DFT results

r2SCAN ΔSCF gives the N-S pair (N$_{O}$–S$_{O}$) in α-quartz silicon(IV) oxide (No. 154) (charge -1, atom: S with 2 Si at 2.05 to 2.14 Å, part of the defect) (remark: such values missed their lab check, which had only other elements) a S 2p BE shift referenced to the sulfur-on-oxygen defect with charge 0 of -1.35 eV, an initial-state contribution to the S 2p core-level shift relative to substitutional S on the O site in charge state 0 of -1.25 eV and a final-state component of the S 2p CLS (vs. S_O with q = 0) of -0.10 eV.
PBEsol ΔSCF on r2SCAN geometries predicts that the C-vacancy pair (C$_{S}$–V$_{S}$) in 2H-tungsten(IV) sulfide (No. 194) (2H polytype, at the measured lattice, charge 0, atom: S with 3 W at 2.37 to 2.42 Å, 3.2 Å from the defect) (remark: such values missed their lab check, which had only other elements) has a S 2p core-level shift (CLS) referenced to the ideal bulk crystal of 0.06 eV.
r2SCAN ΔSCF predicts that a N-on-S substitution (N$_{S}$) in 2H-moly disulfide (2H polytype, at the measured lattice, charge -1, atom: S with 3 Mo at 2.41 Å and 1 N at 2.74 Å, 2.7 Å from the defect) (remark: such values missed their lab check, which had only other elements) has a S 2p core-level shift (CLS) referenced to the ideal bulk crystal of -0.59 eV, an initial-state S 2p binding-energy shift with respect to the pristine crystal of -0.55 eV and a final-state contribution to the S 2p core-level shift relative to the perfect crystal of -0.04 eV.